Calculated properties

monoclinic C2H2N8O3Pb in C2/c, No. 15 | HSE06 | calculated bandgap energy 4.2 eV
cubic Ca3Fe4P4 in I-43m, No. 217 | r²SCAN | Néel temperature 1230 K | magnetic ordering temperature in the mean-field approximation 1630 K | Curie–Weiss temperature -777 K | magnon bandwidth 420 meV | maximum spin-wave velocity 110 km s⁻¹
γ-silver sulfoiodide | r²SCAN | hole effective mass in the ab plane 1.3 m_0 | hole eff. mass (c direction) 1.6 m_0
C7H8N4S in P21 | HSE06 | calculated bandgap energy 3.4 eV